K2CuP (potassium copper phosphide) (space group #63) by PBEsol, quasi-harmonic to first order -> average linear thermal expansion coefficient at 300 K (PBEsol) 29.8 10⁻⁶/K, GGA-PBEsol mean Grüneisen coefficient at 300 K 1.41, thermal pressure coefficient αK_T at 300 K (PBEsol) 2.17 MPa/K
LaNi2P2 (lanthanum nickel phosphide) (space group #139) by PBEsol, quasi-harmonic to first order -> average linear thermal expansion coefficient at 300 K (PBEsol) 14.9 10⁻⁶/K, average linear thermal expansion coefficient from 300 to 1000 K calculated with PBEsol 15.9 10⁻⁶/K, GGA-PBEsol mean Grüneisen coefficient at 300 K 2.23, thermal pressure coefficient αK_T at 300 K (PBEsol) 5.72 MPa/K
Li2PrIBr2 (space group R3m) by PBEsol, quasi-harmonic to first order -> average linear thermal expansion coefficient at 300 K (PBEsol) 33.1 10⁻⁶/K, GGA-PBEsol mean Grüneisen coefficient at 300 K 2.00
NiSi2AsP2 (space group Imm2) by PBEsol, quasi-harmonic to first order -> average linear thermal expansion coefficient at 300 K (PBEsol) 3.7 10⁻⁶/K, average linear thermal expansion coefficient from 300 to 1000 K calculated with PBEsol 4.9 10⁻⁶/K, GGA-PBEsol mean Grüneisen coefficient at 300 K 0.58, thermal pressure coefficient αK_T at 300 K (PBEsol) 1.15 MPa/K